With r2SCAN+rVV10, we obtain for a (100) slab of PtTe4 in #83 a work function Φ of 4.6 eV.

With DFT-r2SCAN, we obtain for orthorhombic LaScO3 in Pnma a formation energy from the elements of -3.8 eV atom⁻¹.

Calculations on 2H-LiTaSe2 in #194 with r2SCAN+rVV10, quasi-harmonic to first order yield a r²SCAN orientation-averaged coefficient of linear thermal expansion at 300 K of 13.1 ppm/°C, an average Grüneisen parameter at 300 K (r2SCAN) of 1.38, a r2SCAN thermal pressure coefficient at 300 K of 2.94 MPa/K, a coefficient of thermal expansion αa in the a direction at 300 K calculated with r2SCAN of 8.2 ppm/°C, a r2SCAN b-axis CTE at 300 K of 8.2 ppm/°C and a coefficient of linear thermal expansion parallel to c at 300 K from DFT with the r2SCAN functional of 22.8 ppm/°C.

With DFT-r2SCAN, we obtain for a (0001) slab of Sc2GaS4 in #166 a surface energy γ of 0.5 J/m2.

With r2SCAN+rVV10, we obtain for GaAlN2 in #31 an energy relative to competing phases of 16 meV/atom and an E_coh of 5.27 eV atom⁻¹.

Calculations on Ga4V2O9 in #165 with r2SCAN+U yield a theoretical density of 5.89 g/cm³ and an energy relative to competing phases of 41 meV/atom.

With Boltzmann equation in PET-MAD, on a structure that the potential relaxed and DFT didn't, we obtain for CdZnSe2 in #115 (temperature: 300, grain: 50) a mean phonon thermal conductivity κph at 300 K from the Peierls-Boltzmann equation with a learned interatomic potential of 7.67 W/(m·K), a lattice thermal conductivity along the most conductive direction at 300 K from the Boltzmann transport equation with a machine-learned potential of 8.02 W/(m·K), a lowest directional lattice thermal conductivity at 300 K from the Boltzmann transport equation with a machine-learning interatomic potential of 6.96 W/(m·K), a ratio of maximum to minimum directional lattice thermal conductivity at 300 K from the Boltzmann transport equation with a machine learning interatomic potential of 1.15, a mean phonon thermal conductivity κph at 300 K for isotopically pure material (Boltzmann transport, machine-learned force field) of 7.84 W/(m·K) and a phonon ⟨Γ/ω⟩ at 300 K (MLIP, BTE) of 1.72 %.

With DFT-r2SCAN, we obtain for MoTcB4 in Pmmn (spin-orbit: if heavy) a ρ(300 K) for 8 nm × 8 nm wire (r2SCAN, SOC-corrected where applicable) of 9.7 micro-ohm cm.

Calculations on a (20-1) slab of Sb2SiO5 in #15 with r2SCAN+rVV10 yield a surface energy γ of 0.7 J/m2.

Calculations on CaMgMn2O4 in #65 with DFT-r2SCAN yield a shear elastic modulus of 82 GPa and an elastic modulus (E) of 209 GPa.

Calculations on the (01-11) surface of Nd4O5Se in P-3m1 with r2SCAN+rVV10 yield a surface energy γ of 1.1 J/m2.

Calculations on a (221) slab of HfTaCo in #127 (spin-restricted) with DFT-r2SCAN yield a surface energy γ of 2.4 J/m2.

Experiment gives BiVO4 (pucherite, Pbcn) a density of 6.57 g/cm³ (calculated from X-ray cell). Calculations on tetragonal scheelite BVO with DFT-r2SCAN yield a theoretical density of 7.06 g/cm³, an energy relative to competing phases of -62 meV/atom and an E_coh of 5.17 eV atom⁻¹.

Calculations on monoclinic tungsten dioxide with r2SCAN+U yield a calculated direct band gap of 1.41 eV.

Calculations on Al3B8 in #65 with DFT-r2SCAN yield a formation energy from the elements of 0.0 eV atom⁻¹.

With DFT-r2SCAN, we obtain for W2ReB6 in #63 a TDDFT reflectance at 58.4 nm of 49.2 %, a TDDFT reflectance at 30.4 nm of 0.63 %, an attenuation length at a wavelength of 58.4 nm from time-dependent DFT of 5.8 nm and an attenuation length at a wavelength of 30.4 nm from time-dependent DFT of 26.0 nm.

With DFT-HSE06, we obtain for AgBiTi2O6 in R3 a magnetization M of 0.0 Bohr magnetons per atom.

Calculations on AlZrV2O6 in #146 with DFT-r2SCAN yield a shear elastic modulus of 92 GPa and an elastic modulus (E) of 240 GPa.

With DFT-r2SCAN, we obtain for the (0001) surface of Si5C2N4 in P63cm (remark: may be polar) a surface energy γ of 3.4 J/m2.

With r2SCAN+rVV10, we obtain for a (111) slab of Ag3VSe4 in #215 (remark: may be polar) a surface energy γ of 0.5 J/m2.

With r2SCAN+rVV10, we obtain for InAl3As4 in #215 (temperature: 300) a largest principal value of the r2SCAN BTE lattice thermal conductivity tensor at 300 K of 30.44 W/(m·K), an isotopically pure average lattice thermal conductivity at 300 K (r2SCAN, BTE) of 30.52 W/(m·K), a τ_4ph⁻¹/τ_tot⁻¹ for heat-carrying modes (r2SCAN-BTE, T = 300 K) of 13.1 %, a phonon mean free path at which the normalized cumulative κL reaches 0.5 (BTE with r2SCAN, T = 300 K) of 265.3 nm, a lattice thermal conductivity along the a axis at 300 K from the Boltzmann transport equation with r2SCAN of 30.44 W/(m·K) and a lattice thermal conductivity along the b axis at 300 K (BTE, r2SCAN) of 30.44 W/(m·K).

Calculations on BeGaNS in #160 with DFT-HSE06 (remark: or more) yield a minimum vertical separation between the two lowest conduction bands near the CBM (HSE06) of 3 eV.

Calculations on NiPtO4 in #10 (spin-restricted) with r2SCAN+U yield a theoretical density of 9.09 g/cm³ and an electronic density of states at the Fermi level N(EF) of 0.336 per eV per atom.

Calculations on RbPO3 (rubidium metaphosphate) in #114 with DFT-r2SCAN yield a compression modulus of 26 GPa.